Calculated properties

We ran r²SCAN on HSE06 geometries on the complex formed by substitutional Mg on the Hf site and substitutional N on the O site in monoclinic hafnium oxide (charge 0, spin 1/2, on the O site with 3 Hf at a mean 2.08 Å, about C1 symmetry, nucleus: O with 3 Hf at 2.03 to 2.12 Å, 2.63 Å from the atom with the most spin) (remark: in a test radical the isotropic part was over 25% off the all-electron value) and found that its isotropic ¹⁷O hyperfine constant A_iso is -16.5 MHz and its A_dip(¹⁷O) (A∥ = A_iso + 2A_dip) is -7.14 MHz.

When substitutional Os on the Al site in α-alumina (charge +1, spin 1, about C1 symmetry, nucleus: O with 3 Al at 1.90 to 2.07 Å and 1 Os at 1.98 Å, 1.98 Å from the atom with the most spin) is calculated with hybrid DFT (HSE06) (remark: not fully relaxed), the isotropic ¹⁷O hyperfine constant A_iso is -2.72 MHz, the A_dip(¹⁷O) (A∥ = A_iso + 2A_dip) is 3.75 MHz, the net unpaired spin inside the atomic Voronoi polyhedron is 0.086 electrons, the atomic s spin population ρs (PAW sphere) is 0.001 electrons and the p-projected spin magnetization within the atom's PAW sphere is 0.046 electrons.

When the complex formed by substitutional N on the O site and substitutional Sc on the Zr site in m-zirconia (charge -1, spin 1/2, on the O site with 4 Zr at a mean 2.21 Å, about C1 symmetry, nucleus: O with 2 Zr at 2.05 to 2.13 Å and 1 Sc at 2.07 Å, 2.64 Å from the atom with the most spin) is calculated with PBEsol on HSE06 geometries (remark: this charge is never the stable one), the isotropic ¹⁷O hyperfine constant A_iso is -11.4 MHz, the A_dip(¹⁷O) (A∥ = A_iso + 2A_dip) is -9.14 MHz, the ¹⁷O CQ is 0.85 MHz and the net unpaired spin inside the atomic Voronoi polyhedron is 0.057 electrons.